First-principles data

With DFT (PBE), we obtain for the (010) surface of CuGaSSe (Cc) (7.7 Å film) an ionization energy of 5.23 eV.

With DFT-LDA, we obtain for the (0 0 1) surface plane of rock-salt lead telluride (d_slab = 19.3 Å) an ionization energy of 4.93 eV. As measured, PbTe (Fm-3m) has an ionisation energy of 4.9 eV (photoemission threshold).

Calculations on Nb₈Ni₂SnSi (No. 89) with PW91 (remark: doubtful: it includes the strain energy of another functional's geometry) yield a Nb₄NiSi–Nb₄NiSn mixing energy (P4/mcc endmembers as reference) of 25.81 meV atom⁻¹.

With DFT (PBEsol), we obtain for the Ti_Ga defect in Al₃GaN₄ (No. 221) (substitution level 1/4) an energy of substitution of -1.79 eV.

Calculations on Na₃In₂CoO₆ (No. 12) with DFT (PBEsol) (remark: doubtful) yield a static dielectric constant ε_0 of 11.5.

Calculations on a sheet of As4Se3S3 with DFT (PBE) yield a mean distance to the closest neighbouring atom of 2.333 Å, a distance between the outermost atomic planes of 2.763 Å, a length of lattice vector a of 4.535 Å, a b of 11.72 Å, an average bond length from Se to its 2 closest atoms of 2.443 Å and an average bond length from S to its 2 closest atoms of 2.298 Å.

With DFT (r2SCAN), we obtain for the Bi_Ge defect in WGe₂ (tungsten digermanide) (No. 139) (substitution level 1/18) an energy of substitution of 2.72 eV.

With WC, we obtain for Ni (Fm-3m) a magnetic moment per atom of 0.66 μB per atom. In experiments on it, the saturation moment per atom is 0.606 μB (fcc, 0 K).

With GFN1-xTB (tight binding), we obtain for Ge₅Si₉ (No. 5) a bulk elastic modulus of 80 GPa.

With DFT-LDA, we obtain for a neutral Ge-on-Si antisite (site 1 of 3) in SnSiGe2 (P1) (24-atom cell) a mean outward relaxation of the nearest neighbours around the defect of 0.037 Å and a largest host-atom relaxation distance of 0.043 Å.

Calculations on Sr2TiVO6 (P4/mmm) with DFT (PBE) (remark: doubtful: the smearing may have much effect on the result) yield a magnetic moment per atom of 0.09 μB per atom.

Calculations on Mn2Fe3 (C2/m) with SevenNet-0 (machine-learned potential) yield a cell volume per atom of 10.6 A^3/atom.

With DFT (r2SCAN), we obtain for Pb₆CdHgSe₂Te₆ (No. 44) (remark: doubtful: the gap is so narrow that the bands may be inverted) a hole effective mass (harmonic mean over directions) of 0.106 m0.

Calculations on the neutral V_B defect (next to 3 As and 1 Sb) in B₂SbAs (No. 160) (vs. pure elements, 32 atoms/cell) with SevenNet-l3i5 (machine-learned potential) yield a defect formation enthalpy ΔH_f of 0.95 eV.

With DFT (PBEsol), we obtain for the Ge_As defect in RbKAs₂F₁₂ (No. 2) (substitution level 1/4) (remark: doubtful) an energy of substitution of 1.64 eV.

Calculations on HfMoAs₄ (No. 8) with DFT (PBE) (remark: doubtful: it includes the strain energy of another functional's geometry) yield an E_f of -0.46 eV atom⁻¹.